Calculated properties

We ran r2SCAN+rVV10 on the ZnSiN$_{2}$(120)/ScAlN$_{2}$(100) [wurtzite (11-20)] interface and found that its ideal work of separation is 2.17 J/m², its shortest distance across the interface is 1.54 Å and its interface dipole Δ is 0.744 eV.
When Hf5Te4 [I4/m] is calculated with DFT (r2SCAN), the mean atomic volume is 24.2 Å3/atom.